{"formula": "Co₅NiPt₂", "sg": "Pbam", "xc": "DFT (r2SCAN)", "V/N [Å³ per atom]": 12.1}
{"formula": "Ba₃Bi(BO₃)₃", "sg": "R3̄", "xc": "DFT (r2SCAN)", "average QTAIM atomic volume of Ba [Å3]": 23.7, "average QTAIM atomic volume of Bi [Å3]": 17.8, "average QTAIM atomic volume of B [Å3]": 1.6, "average QTAIM atomic volume of O [Å3]": 15.7}
{"formula": "K₂LiLuAs₂", "sg": "Ibam", "xc": "r²SCAN+rVV10", "DOS effective mass m_d* of the conduction band [m_e]": 2.4, "CB effective density of states at room temperature [cm^-3]": 9.3e+19, "energy distance from the lowest conduction band to the next [eV]": 0.26, "hole mass [m_e]": 0.84, "density-of-states mass m_d* for holes [m_e]": 1.6, "effective density of states at the valence band edge at room temperature [cm^-3]": 5.2e+19}
{"formula": "SrNbO2N", "sg": "P42/mcm", "xc": "DFT (r2SCAN)", "E above hull [meV atom⁻¹]": 71, "cohesive energy of the solid [eV/atom]": 6.22, "mass density [g/cm^3]": 5.72}
{"formula": "Pt₁₂AgSb₃", "sg": "P4/mmm", "xc": "DFT (r2SCAN)", "average QTAIM atomic volume of Pt [Å3]": 17.0, "average QTAIM atomic volume of Ag [Å3]": 13.8, "average QTAIM atomic volume of Sb [Å3]": 15.0}
{"formula": "YSc₃Ga₂", "sg": "Immm", "xc": "DFT (r2SCAN)", "spontaneous magnetization [T]": 0.11, "spin polarisation at the Fermi level [%]": -1}
{"formula": "Ag3Sc(AsO4)2", "sg": "C2/m", "xc": "DFT (r2SCAN)", "elastic stiffness C44 [GPa]": 13.6, "elastic stiffness C55 [GPa]": 22.6, "elastic stiffness C66 [GPa]": 20.1, "elastic stiffness C15 [GPa]": 9.0, "elastic stiffness C25 [GPa]": 8.1, "elastic stiffness C35 [GPa]": -0.2}
{"formula": "Li7NbO6", "sg": "R3", "xc": "hybrid DFT (HSE06)", "computed band-gap energy [eV]": 5.36}
{"formula": "Mg₅Au₃Zn", "sg": "P6₃/mcm", "xc": "DFT (r2SCAN)", "small-sphere absorption in water over the 400–700 nm range [μm²/μm³]": 11, "small-sphere absorption in water over the 700–1350 nm range [μm²/μm³]": 1.7}
{"formula": "SrNbNiAs2", "sg": "I-4m2", "xc": "DFT (r2SCAN)", "real part of the dielectric constant at a wavelength of 633 nm": 12, "ε_2 at 633 nm": 12}
{"formula": "Th(CO₃)₂", "sg": "C2/c", "xc": "DFT (r2SCAN)", "V/N [Å³ per atom]": 11.8}
{"formula": "Ca₅Al₂", "sg": "R3̄m", "xc": "DFT (r2SCAN)", "real part of the dielectric constant at a wavelength of 633 nm": -4.9, "ε_2 at 633 nm": 13}
{"formula": "TlAg₂InSe₄", "sg": "I4̄", "xc": "r²SCAN+rVV10", "main component V_zz of the EFG tensor at Se [×10²¹ V/m²]": -17.8, "selenium electric field gradient (EFG) asymmetry parameter": 0.77}
{"formula": "K₂Cu₃FeF₁₂", "sg": "P1̄", "xc": "hybrid DFT (HSE06)", "computed band-gap energy [eV]": 1.23}
{"formula": "YAgW₂O₈", "sg": "P2/c", "xc": "DFT (r2SCAN)", "DOS effective mass m_d* of the conduction band [m_e]": 3.6, "CB effective density of states at room temperature [cm^-3]": 1.7e+20, "energy distance from the lowest conduction band to the next [eV]": 0.05, "hole mass [m_e]": 2.9, "density-of-states mass m_d* for holes [m_e]": 3.4, "effective density of states at the valence band edge at room temperature [cm^-3]": 1.6e+20}
{"formula": "Sc3AlN", "sg": "Pm-3m", "xc": "DFT (r2SCAN)", "DOS(E_F) [per eV per atom]": 0.48}
{"formula": "Li2Mn(HPO4)(PO4)", "sg": "P21", "xc": "r²SCAN+U", "V/N [Å³ per atom]": 10.1}
{"formula": "Sc3Au2Zn", "sg": "P-3m1", "xc": "DFT (r2SCAN)", "DOS(E_F) [per eV per atom]": 0.61}
{"formula": "Y₃Ag₃Zn₂", "sg": "P6̄2m", "xc": "DFT (r2SCAN)", "bare conduction-electron plasma energy E_p [eV]": 3.14, "minimum unscreened ħω_p over polarizations [eV]": 2.63, "lowest plasmon energy [eV]": 11.54, "LSPR quality factor −ε′/ε″ (λ = 633 nm)": 0.02, "solar energy absorption of an opaque layer [%]": 38, "daylight transmission at 10 nm thickness [%]": 26}
{"formula": "GaMo₃Te₃", "sg": "P6₃/m", "xc": "r²SCAN+rVV10", "minimum Mo–Mo interatomic distance [Å]": 2.63, "Mo–Te nearest-neighbor distance [Å]": 2.82, "Ga–Te nearest-neighbor distance [Å]": 3.36}
{"formula": "Zn₄V₂O₉", "sg": "P3̄c1", "xc": "r²SCAN shifted to the HSE06 gap", "refractive index for 589 nm light polarised normal to the c axis": 2.60, "n (E ∥ c, λ = 589 nm)": 2.40}
{"formula": "Zr₂AlSi", "sg": "P2₁/m", "xc": "DFT (r2SCAN)", "elastic stiffness C44 [GPa]": 134, "elastic stiffness C55 [GPa]": 72.7, "elastic stiffness C66 [GPa]": 73.0, "elastic stiffness C15 [GPa]": -27.4, "elastic stiffness C25 [GPa]": 16.5, "elastic stiffness C35 [GPa]": -9.2}
{"formula": "Ca₂WO₅", "sg": "P2₁/c", "xc": "DFT (r2SCAN)", "r²SCAN energy gap without spin-orbit interaction [eV]": 3.22}
{"formula": "Y₂Rh₅Sb₃", "sg": "Cmc2₁", "xc": "DFT (r2SCAN)", "Rh–Sb nearest-neighbor distance [Å]": 2.58, "Y–Rh nearest-neighbor distance [Å]": 2.94}